Formula  Space group  Case  Functional  Remark  Result
ordered Sn0.25Si0.25Ge0.5  P-4m2  -  DFT-LDA  -  G_H 46.88 GPa; Hill Young's modulus E_H 114.6 GPa; excess enthalpy over a mechanical mixture of F-43m SnGe and F-43m SiGe 39.51 meV atom⁻¹
silicon(IV) oxide  C2  neutral oxygen vacancy defect (site 4 of 5), O-rich limit, 24-atom supercell  GGA-PBEsol  doubtful  formation energy 5.70 eV
BaCuP  P63/mmc  germanium substitutional on phosphorus, 1 in every 8 substituted  GGA-PBEsol  -  density of states within about 0.4 eV of the Fermi energy 0.295 states/eV per atom
ordered Mg0.25Zn0.75O  R-3m  -  GGA-PBE  -  atomic volume 10.0 A^3/atom
ordered GaAs0.75P0.25  P-43m  -  HSE06 hybrid DFT  doubtful: it includes the strain energy of another functional's geometry  excess enthalpy over a mechanical mixture of F-43m GaP and F-43m GaAs 6.078 meV atom⁻¹
rocksalt magnesium monosulfide  -  neutral oxygen in an interstitial position, Mg-rich limit, 32-atom supercell  GGA-PBEsol  -  formation energy -0.87 eV
spinel FeSc2S4  -  -  GGA-PBEsol  -  highest spin magnetic moment among all atomic sites 3.271 Bohr magnetons
CuZnO2  P-4m2  manganese substitutional on zinc, 1 in every 8 substituted  GGA-PBE  -  energy of substitution -1.40 eV
Ti2SnS3Se3  -  nanosheet  rev-vdW-DF2  -  formation enthalpy -0.87 eV per atom
manganese(II) metaphosphate  P-31m  chlorine substitutional on oxygen, 1 in every 18 substituted  PBEsol+U  -  net spin magnetisation per cell 14 Bohr magnetons; highest spin magnetic moment among all atomic sites 4.719 Bohr magnetons
SrCoO2  P3121  -  rigid-ion Morse (force field)  -  stiffness matrix element C44 22.59 GPa; ω_max(Γ) of the simulation cell 643.6 cm^-1; ν (Hill average) 0.367; polycrystalline longitudinal sound velocity 4.791 km/s; aggregate shear-wave velocity V_S 2.197 km/s; θ_D^el 294.8 K
(11-20)-oriented Sn2GeSeTe2 surface  P3m1  6.5 Å thin film  HSE06@PBE  -  calculated band-gap energy 0.91 eV